Calculated properties

Within DFT (LDA), a free-standing 2D crystal of ZrSSe (bilayer, 180° twist, Se on top of Zr) is found to have a theoretical minimum direct energy gap of 1.101 eV.